Computed values

We ran ωB97M-V/SMD//B3LYP-D4 on the aqueous cleavage of the Si-O bond of Si(OH)3-OC(O)CH3 (a cluster model of deposited SiO2) by water (helped by H3PO4) (1 M etchant, 3 more waters treated explicitly, associative channel) (remark: this method missed its lab check; no saddle was found, so a constrained structure stands in for it) and found that its electronic energy of the first transition state relative to the separated reactants (Si-O forms) is -35.9 kJ/mol.
We ran ωB97M-V/SMD//B3LYP-D4 on aq. H2O2 oxidation of GeH2(OH)-SeGeH3 (Ge-Se bond, GeSe cluster model) (3 extra explicit H2O, [etchant] = 1 M, multistep oxidation pathway) (remark: this method missed its lab check; probably too high, as this functional overestimates saddles with a long O-O bond) and found that its electronic energy of the first transition state relative to the separated reactants (Se-O forms, O-O breaks and 2 H transfers) is 92.5 kJ/mol.
When the Ge(GeH3)2(OH)-GeH3 germanium cluster model with its Ge-Ge bond oxidized by H2O2 and HF in aqueous solution (3 additional explicit water molecules, 1 M preassociated etchant, stepwise oxidation) is calculated with ωB97M-V/SMD//B3LYP-D4 (remark: this method missed its lab check; no saddle was found, so a constrained structure stands in for it), the electronic energy of the first transition state relative to the separated reactants (Ge-O forms and H transfer) is 3.5 kJ/mol.
We ran ωB97M-V/SMD//B3LYP-D4 on Ge-Ge bond cleavage in GeH(OH)2-GeH3 (a cluster model of germanium) by NH2O⁻ in aqueous solution (1 M etchant, 3 more waters treated explicitly, associative channel) (remark: this method missed its lab check; no saddle was found, so a constrained structure stands in for it) and found that its electronic energy of the first transition state relative to the separated reactants (Ge-O forms) is -37.9 kJ/mol.